{"compound": "F8Na2NpSr", "space_group": "I-4m2, No. 119", "method": "HSE06", "computed minimum direct band gap [eV]": 4.14}
{"compound": "LaAu2O4", "space_group": "C2/c", "method": "r²SCAN", "computed minimum direct band gap [eV]": 0.76, "computed electronic band gap E_g with SOC included [eV]": 0.70}
{"compound": "Br6LaNa2Tl", "space_group": "R3, No. 146", "method": "HSE06", "computed minimum direct band gap [eV]": 4.94, "computed electronic band gap E_g with SOC included [eV]": 4.55, "computed minimum direct band gap with spin-orbit coupling [eV]": 4.56}
{"compound": "Ca2Na4P4Ti", "space_group": "Cc, No. 9", "method": "HSE06", "computed minimum direct band gap [eV]": 2.31, "computed electronic band gap E_g with SOC included [eV]": 2.02}